DFT results

## Ru2PtNi (Cmmm)
AM05 results
formation energy per atom: 0.15 eV/atom